{"formula": "non-crystalline In–Ga–Zn oxide with [In]:[Ga]:[Zn] = 10:1:1", "case": "Zn atom (bonded to 4 O; 2.88 Å from the defect) at interstitial H (charge -1; as H on metal; nearest metals In at 1.8 Å, In at 2.8 Å, Zn at 2.9 Å, Ga at 3.2 Å and In at 3.2 Å)", "xc": "r²SCAN", "remark": "such values missed their lab check; a learned potential made the glass; usually not the lowest form at this charge; includes a lasting rearrangement of the glass", "⁶⁷Zn quadrupole coupling constant (C_Q) [MHz]": -26.8, "EFG asymmetry parameter η": 0.67}
{"formula": "bixbyite In2O3", "sg": "Ia-3", "case": "Al–N defect pair (Al_In–N_O), charge +2, spin 1/2, on the In site with 6 O at a mean 2.19 Å, about C1 symmetry, nucleus: Al with 4 O at 1.85 to 1.96 Å and 1 N at 1.91 Å, part of the defect, 1.91 Å from the atom with the most spin", "xc": "r2SCAN on HSE06 geometries", "remark": "the isotropic part lacks core polarization", "²⁷Al Fermi contact coupling A_iso [MHz]": -23.0, "²⁷Al dipolar hyperfine coupling b (A_∥ = a_iso + 2b) [MHz]": 1.29}
{"formula": "reaction TiCpCl3* → Ti(cyclo[CCHCHCHCH])Cl3* + H* on Si-terminated C54-TiSi2(111) precovered with 3.7 N(CH3)2 per nm²", "case": "simulation cell of 1.36 nm² in the surface plane", "xc": "rev-vdW-DF2", "remark": "the layer rearranges into a higher form than its reference, and a lower one may exist", "transition-state C–H bond length for the bond being broken [Å]": 1.70, "ν‡ (magnitude of the imaginary frequency, fixed slab) [cm-1]": 795, "q_Bader(ads) at the TS [e]": -1.08, "zero-point energy contribution to the forward activation barrier [eV]": -0.19}
{"formula": "Ga-Zn-O in the amorphous phase (Ga:Zn at. ratio 1:2)", "case": "H atom (neighbours Ga at 1.65 Å (which has 3 O), Zn at 1.94 Å (3 O); nearest O at 2.70 and 2.75 Å) at an O vacancy holding one H (charge 0; as H on metal; the missing O was bonded to 1 Ga and 3 Zn; nearest metals Zn at 1.7 Å, Zn at 2.0 Å, Zn at 2.1 Å, Ga at 2.2 Å and Zn at 3.3 Å)", "xc": "HSE06 on r2SCAN geometries", "remark": "not checked against measurements; a learned potential made the glass; this form is never the stable one in HSE06", "¹H Fermi contact hyperfine coupling [MHz]": 80, "¹H hyperfine coupling tensor principal component (smallest in magnitude) [MHz]": 69.0, "principal ¹H hyperfine coupling constant of intermediate magnitude [MHz]": 70.0, "principal value of A(¹H) with the largest magnitude [MHz]": 101}
{"formula": "WSi2", "sg": "I4/mmm", "case": "solute Ga atoms, chemical potentials bounded by the elemental phases or spontaneous vacancy formation, competing compounds not considered", "xc": "PBEsol on r2SCAN geometries", "remark": "the same calculation in r2SCAN missed its lab check; may not be converged with the cell's size; this route is in doubt", "equilibrium activation energy Q for diffusion via Si vacancies in the W-rich limit, measured from its lowest-energy site [eV]": 2.46, "Si-rich equilibrium activation enthalpy of diffusion via V_Si, with its most stable site as the zero of energy [eV]": 3.13}
{"formula": "non-crystalline In–Ga–Zn oxide with [In]:[Ga]:[Zn] = 1:4:1", "case": "Zn atom (bonded to 4 O; 3.71 Å from the defect) at an O vacancy (charge 0; the missing O was bonded to 1 In, 1 Ga and 1 Zn; nearest metals In at 2.3 Å, Zn at 2.3 Å, Ga at 2.6 Å, Ga at 2.6 Å and Zn at 3.2 Å)", "xc": "r²SCAN", "remark": "not checked against measurements; a learned potential made the glass; it may ionize in a larger cell; includes a lasting rearrangement of the glass; with the core hole its sign may differ", "initial-state Zn 1s core-level binding energy shift relative to the Zn average in the defect-free film [eV]": -0.33, "initial-state Zn 1s core-level binding energy shift relative to the same atom in the defect-free structure [eV]": -0.27}
{"formula": "HI* → H* + I* on NiSi(111) (Ni/Si-terminated) with 6.0 I/nm² preadsorbed", "case": "simulation cell of 1.16 nm² in the surface plane", "xc": "r2SCAN+rVV10//rev-vdW-DF2", "remark": "the same calculation in rev-vdW-DF2 missed its lab check on clean surfaces' barriers; an adsorbed state may be short-lived", "transition-state energy relative to the adsorbed reactant [eV]": 0.73}
{"formula": "a free-standing (0001) film of 7 cation layers cut from wurtzite (P63mc) AlN", "case": "2×2 cell, with 3 × (OH⁻ added on the positive face and H⁺ added on the negative face), doped with 1 Sc for Al per 33 Å² cell, dopants in the outermost cation layer at the polarization's positive face", "xc": "PBEsol on r2SCAN+rVV10 geometries", "remark": "the same calculation in r2SCAN+rVV10 missed its lab check; includes a lasting rearrangement of the host", "dopant segregation energy referenced to the mid-film site, negative when segregation is favored [eV per Sc]": -1.666}